Simulation summary

| Crystal | Method | Remark | Result |
|---|---|---|---|
| one O₂ molecule on free-standing graphene containing a divacancy with 4 N atoms substituted at its rim | HSE06-D3(BJ) on r2SCAN+rVV10 geometries | r2SCAN+rVV10 missed its lab check on the few such cases measured; one such state, which may not be the lowest | energy relative to the free gas (dissociated and chemisorbed) 0.319 eV |
| HCl (one molecule) on free-standing h-BN monolayer with a mono-H-terminated 13-atom pore (the three rings about one B, 9 rim atoms) | rev-vdW-DF2 on r2SCAN+rVV10 geometries | r2SCAN+rVV10 missed its lab check on the few such cases measured; partly strain, at r2SCAN+rVV10's lattice constant; only a gas that has settled in a well meets a barrier | energy relative to the free gas (at the transition state for passing through) -0.173 eV |